DFT results

When an In atom (bonded to 6 O; 3.87 Å from the defect) at an O vacancy holding one H (charge -1; as H on metal; the missing O was bonded to 1 In, 1 Ga and 1 Zn; nearest metals Zn at 1.9 Å, In at 2.2 Å, Ga at 2.4 Å, Ga at 3.0 Å and Ga at 3.4 Å) in amorphous In-Ga-Zn oxide (In:Ga:Zn = 2:1:1) is calculated with r²SCAN (remark: such values missed their lab check, which had only other elements; a learned potential made the glass; metals trap two of the electrons, and in HSE06 such forms are almost never as stable as charge +1; includes a lasting rearrangement of the glass), the nuclear quadrupole interaction constant C_Q(¹¹⁵In) is 108 MHz and the quadrupolar asymmetry parameter ηQ is 0.35. When In on Hf's site next to a vacancy of O in monoclinic HfO2 (P21/c) (on the O site with 3 Hf neighbours at a mean 2.08 Å, net spin 0 μB at charge +1 and 1 μB at charge 0) is calculated with HISS (remark: one charge is never the lowest (negative U); such barriers missed their lab check, and real ones can be far lower), the classical thermal barrier for electron capture from the 1D configuration-coordinate model, starting charge state +1 is 0.09 eV and the Marcus activation energy for electron capture by the defect in charge state +1 is 0.06 eV. When the Σ19 (331) twin boundary in B20 CoSi is calculated with RPBE (remark: not checked against measurements; the boundary was relaxed in a higher electronic state), the work of separation per unit area is 2.88 J m-2. We ran r²SCAN on the Pt adatom on Si-terminated I4/mmm Pt2Si(001) (ideal cut, lowest-energy termination) (remark: this method missed its lab check on pure metals' adatoms; this ideal face wouldn't be stable in equilibrium) and found that its activation energy for migration is 0.27 eV and its Q (E_f + Em) for the stoichiometric crystal at 300 °C is 1.03 eV. When an O atom (bonded to 3 Ga; 3.02 Å from the defect) at interstitial H (charge -1; as a hydroxyl; nearest metals In at 2.5 Å, In at 2.7 Å, Ga at 2.9 Å, In at 3.0 Å and Ga at 3.0 Å) in low-density amorphous InGaZnO4 (5.53 g/cm³) is calculated with LAK on r2SCAN geometries (remark: such values missed their lab check; a learned potential made the glass; it may ionize in a larger cell; metals trap two of the electrons, and in HSE06 such forms are almost never as stable as charge +1), the ¹⁷O quadrupole coupling C_Q (eQV_zz/h) is 4.63 MHz. When the band of the antisymmetric N-H stretch of hydrogen-bonded NH3 bonded to Al (3 modes per cell) on AlN(0001) with a full mixed monolayer on the first-layer Al atoms (75% NH2, 25% NH3) (1.0 nm² cell) is calculated with rev-vdW-DF2 (remark: the slab has an unscreened polarization field), the average interatomic distance in the bonds that stretch is 1.036 angstrom. When the gas-phase dissociative electron attachment e⁻ + MoCp2H2 → MoCp2H⁻ + H is calculated with r2SCAN-D4//ωB97X-D3(BJ) (remark: not checked against measurements), the minimum energy thermochemically required for the reaction at 0 K is 2.16 eV. We ran LC-ωPBE-D3(BJ)/SMD//B3LYP-D4 on the aqueous cleavage of the Si-Si bond of SiH2(SiH3)-SiH3 (a cluster model of silicon) by water (3 further explicit waters, in pure water, direct path with no adduct) (remark: this method missed its lab check) and found that its relative Gibbs energy of the pre-reactive complex (25 °C, separated reactants as zero) is 18.1 kJ/mol, its free-energy barrier from the separated reactants for Si–O bond formation and Si–Si bond cleavage with 4 hydrogen transfers at 25 °C is 140.4 kJ/mol and its Gibbs free energy change from the separated reactants to the product complex at 25 °C is -34.7 kJ/mol. We ran RPBE//rev-vdW-DF2 on the reaction Ni(cyclo[C(CHCH3)CHCHCHCH])(EtCp)* → Ni(EtCp)* + cyclo[C(CHCH3)CHCHCHCH]* on Ni(111) (remark: this method puts whole depositions too far uphill) and found that its reaction energy E_rxn, non-interacting separate adsorbates is -1.31 eV. When cubic zinc-blende ZnO with 4.17% of the cations substituted by Cd (stress-free, one quasi-random Zn46Cd2O48 cell) is calculated with HSE06 on r2SCAN+rVV10 geometries (remark: this method missed its lab check), the calculated electronic band gap (counting any defect levels) is 2.33 eV. When the gas-phase ion-pair formation e⁻ + SiCpH2 → SiH2⁺ + Cp⁻ + e⁻ is calculated with r2SCAN-D4//ωB97X-D3(BJ) (remark: not checked against measurements), the minimum energy thermochemically required for the reaction at 0 K is 9.43 eV. We ran HSE06 on r2SCAN geometries on a Ga atom (neighbours O at 1.82, 1.84, 1.84 and 1.86 Å; nearest metal Zn at 2.99 Å; 4.45 Å from the defect) at an O vacancy (charge +1; the missing O was bonded to 2 Ga and 2 Zn; nearest metals Zn at 1.4 Å, Ga at 1.8 Å, Zn at 2.3 Å, Ga at 2.3 Å and Ga at 3.4 Å) in a-InGaZnO (In:Ga:Zn = 1:3:2) (remark: not checked against measurements; a learned potential made the glass; this method's Ga and In couplings were 30 to 70% too small in two measured radicals; the isotropic part lacks core polarization; this form is never the stable one in HSE06) and found that its ⁶⁹Ga isotropic hyperfine coupling constant is 45.4 MHz, its smallest-magnitude principal component of the ⁶⁹Ga HFC tensor is 43.1 MHz, its ⁶⁹Ga hyperfine tensor eigenvalue of second-largest magnitude is 43.5 MHz and its ⁶⁹Ga HFC tensor principal value of greatest magnitude is 49.6 MHz. We ran LDA on polar orthorhombic (Pca21) Hf0.5Zr0.5O2 with Ca on 3.12% of the cation sites and compensating vacancies on 1.56% of the O sites ((001) film at 0% biaxial strain, one quasi-random Zr16Hf15CaO63 cell, uniform polarization reversal with oxygen crossing the cation planes, through Pbcm) (remark: the same calculation in r2SCAN+rVV10 missed its lab check; real films switch at far lower fields) and found that its homogeneous-switching coercive field from the path's steepest slope, forward is 17.7 MV/cm and its intrinsic switching field from the maximum slope of the energy path, backward is 17.9 MV/cm. When the reaction chain-C6* → 2 CCC* on Al/Co-terminated CoAl(110) (chain-C6: a chain of bare carbon atoms) is calculated with rev-vdW-DF2 (remark: this method missed its lab check), the forward activation barrier from the adsorbed reactant is 1.65 eV. We ran rev-vdW-DF2//r2SCAN+rVV10 on the reaction [C5H9O2]* + Ru(tmm)(CO)3 → [C5H9O2]Ru(tmm)(CO)2* + CO (Ru(tmm)(CO)3 = tricarbonyl(trimethylenemethane)ruthenium) at a full inhibitor layer of pivalic acid (bound by tBuCOOH + OH* → C5H9O2* + H2O; 2.8 per nm²) on a-SiO2 (4.1 OH/nm²) (1.45 nm² cell) (remark: not checked against measurements; an unconfirmed saddle; one patch of a glass that a learned potential made; the slab has a lower form) and found that its TS energy relative to separated reactants is 1.57 eV and its activation barrier relative to the adsorbed state is 2.12 eV. We ran optB88-vdW//rev-vdW-DF2 on cyclo[C(CH(CH3)2)CH2CH2CH(CH3)CH2CH2](ads) → cyclo[C(CH(CH3)2)CH2CH2CH(CH3)CH2CH](ads) + H(ads) on Ru(10-11) (remark: the same calculation in rev-vdW-DF2 missed its lab check) and found that its forward activation barrier from the adsorbed reactant is 0.05 eV. When AsI3 in the solid state (molecular crystal, space group R-3, 2 formula units per primitive cell) is calculated with rev-vdW-DF2 (remark: this method missed its lab check on differences between like compounds; the crystal's bond lengths may be wrong, to judge by measurements; the molecule's bonding changes as it leaves the crystal; this functional's sublimation energies depend on the pseudopotentials), the static sublimation energy without vibrational contributions is 117.5 kJ/mol, the ΔH_sub(298 K) is 112.7 kJ/mol, the cohesive energy of the crystal relative to unrelaxed molecules is 204.7 kJ/mol and the single-molecule energy change on optimisation in vacuo from the solid-state geometry is -87.2 kJ/mol. When a 3-atom Ag cluster on bare GaAs(110) (lowest form found, unreacted with the surface) is calculated with PBEsol (remark: the same calculation in r2SCAN+rVV10 missed its lab check), the energy gain per atom on clustering of isolated adatoms (positive if clustering is favourable) is 0.46 eV, the binding energy of one atom to the rest of the adsorbed cluster, relative to an isolated adatom (positive if bound) is 0.48 eV, the formation energy per atom relative to the bulk metal is 0.74 eV and the Eb/n relative to isolated gas-phase atoms (positive = bound) is 2.34 eV. When an In atom (bonded to 5 O; 3.64 Å from the defect) at interstitial H (charge +1; as a hydroxyl; nearest metals In at 2.7 Å, In at 2.7 Å, In at 2.8 Å, In at 2.8 Å and In at 2.9 Å) in a-InGaZnO (In:Ga:Zn = 10:1:1) is calculated with LAK on r2SCAN geometries (remark: such values missed their lab check, which had only other elements; a learned potential made the glass), the nuclear quadrupole interaction constant C_Q(¹¹⁵In) is 187 MHz. We ran PBEsol + Boltzmann transport with a constant mean free path on alpha-Nb2C (Pnma) (r2SCAN structure, axes b < c < a) (remark: not checked against measurements) and found that its orbital contribution to the transverse MR ratio (3-axis avg., B·λ = 100 T·nm) is 3.4 %, its orbital contribution to the transverse MR ratio (3-axis avg., B·λ = 1000 T·nm) is 87 %, its longitudinal Lorentz-force magnetoresistance Δρ/ρ0 (three-axis mean, B × mean free path = 100 T nm) is 1.8 % and its longitudinal Lorentz-force magnetoresistance Δρ/ρ0 (three-axis mean, B × mean free path = 1000 T nm) is 27 %. When F at an interstitial site in bixbyite In2O3 (Ia-3) (charge -1, no free-carrier scattering, 1e20 defects/cm³, 300 K, relaxation-time approximation) is calculated with PBEsol (partly with r2SCAN force constants) + T-matrix and Boltzmann transport (remark: the same calculation in r2SCAN missed its lab check on dopants that give free carriers; the defect's scattering is probably a little low), the phonon frequency at 50% cumulative lattice thermal conductivity is 1.5 THz and the phonon mean free path (MFP) at which cumulative κ reaches 50% of the total is 120 nm. When a surface N atom (bonded to 2 Si, and to Al of the adsorbate; 1.4 Å below the adsorbate-free surface's top heavy atom) beside the adsorbed product of the step N-AlMe(OiPr)* + NH3 → N-Al(NH2)(OiPr)* + CH4 (earlier: AlMe2(OiPr) monomer binds at N-H and loses Me as CH4) on β-Si3N4(0001) with 6.0 NH2 and 6.0 NH per nm² (coverage 0.67 per nm²) is calculated with r2SCAN on r2SCAN+rVV10 geometries (remark: the product may have lower forms), the ground-state Bader charge of N is -2.31 e and the Bader atomic charge q(N) in the core-hole final state, hole charge counted is -1.71 e. When gaseous V(NEtMe)2 (name: bis(ethylmethylamido)vanadium) is calculated with ωB97M-V//ωB97X-D3(BJ), the ΔE for cation relaxation from the neutral equilibrium structure is -0.78 eV. We ran LC-ωPBE-D3(BJ)/SMD//B3LYP-D4 with no outer waters on the aqueous conversion of [Ba(NO3)(H2O)8]⁺ (distorted capped square antiprismatic, singlet, ligand bound by 1 O) to [Ba(NO3)(H2O)6]⁺ (dodecahedral, singlet, ligand bound by 2 O) (balanced by liquid water; ligand, in any protonation state: nitrate) (remark: not checked against measurements) and found that its ΔG° at 25 °C is -22.9 kJ/mol. When the bond scission of adsorbed BF2 that gives BF* and F* on iridium (211) is calculated with r2SCAN+rVV10//rev-vdW-DF2 (remark: the same calculation in rev-vdW-DF2 missed its lab check), the forward activation barrier from the adsorbed reactant is 0.76 eV. When a •Si≡SiO2 dangling-bond center close to the interface between SiO2 and (110)-oriented Si0.75Ge0.25 biaxially strained to Si (1.4 Å into the amorphous SiO2 from interface 1, total charge 0, reaction: Si• + H2O → Si-OH + H) is calculated with HSE06 (remark: one path at one site in one model; the released atom ends up bonded, not free; an end point may not be fully relaxed; more than one step, with one saddle converged; the path dips below its start; not checked against measurements), the forward reaction barrier is 0.48 eV. When a Zn atom (neighbours O at 1.94, 2.02, 2.03, 2.15 and 2.31 Å; nearest metal In at 2.94 Å; 2.32 Å from the defect) at interstitial H (charge +1; as a hydroxyl; nearest metals Zn at 2.3 Å, In at 2.4 Å, Ga at 2.5 Å, Zn at 2.7 Å and In at 3.0 Å) in amorphous In-Ga-Zn oxide (In:Ga:Zn = 4:2:3) is calculated with LAK ΔSCF on r2SCAN geometries (remark: not checked against measurements; a learned potential made the glass; includes a lasting rearrangement of the glass; without the cell's charged background, about 0.2 eV higher per unit of positive charge), the Zn 2p core-level binding energy shift relative to the Zn average in the defect-free film is 0.46 eV. We ran harmonic transition-state theory on optB88-vdW//rev-vdW-DF2 on the reaction W(N(CH3)2)* → W* + N(CH3)2* on Si-terminated tetragonal WSi2(112) (remark: the same calculation in rev-vdW-DF2 missed its lab check on barriers; the saddle has no imaginary mode on a rigid slab; the barrier may be too low, as DFT didn't follow the whole path) and found that its log10 of the forward rate constant in s⁻¹ at 200 °C is -2.0, its log10 of the forward rate constant in s⁻¹ at 300 °C is 0.3, its log10 of the forward rate constant in s⁻¹ at 400 °C is 1.9 and its log10 of the site-normalized backward rate constant in s⁻¹ at unit coverages, 300 °C is 6.0. We ran r2SCAN+rVV10 on GeCl4 adsorbed on bare Si(100), with buckled dimers (p(2×2)) (1.18 nm² cell) (remark: a lower, reacted state exists) and found that its molecular adsorption energy (negative if bound) is -0.45 eV. We ran ωB97M-V//ωB97X-D3(BJ) on gaseous Sn(O)H (name: hydridooxotin) (remark: spin-contaminated) and found that its cation energy change on optimisation from the neutral molecule's geometry (cation isomerises) is -5.03 eV. We ran HSE06 on r2SCAN geometries on a Zn atom (bonded to 4 O at 1.85 to 2.04 Å) in amorphous GaZnO_x (Ga/Zn = 1/1) (defect-free, quenched sample 1) (remark: such values missed their lab check; a learned potential made the glass) and found that its nuclear quadrupole coupling constant C_Q of ⁶⁷Zn is -21.2 MHz. We ran HSE06 ΔSCF on r2SCAN geometries on an O atom (neighbours In at 2.13 Å (which has 5 O), In at 2.22 Å (5 O), In at 2.25 Å (5 O), In at 2.31 Å (6 O); 2.76 Å from the defect) at an O vacancy (charge +2; the missing O was bonded to 3 In; nearest metals In at 2.2 Å, In at 2.2 Å, In at 2.8 Å, In at 3.3 Å and In at 3.6 Å) in amorphous InZnO_x (In/Zn = 2/1) (remark: not checked against measurements; a learned potential made the glass; includes a lasting rearrangement of the glass; without the cell's charged background, about 0.2 eV higher per unit of positive charge) and found that its O 1s core-level binding energy shift relative to the O average in the defect-free film is 1.12 eV.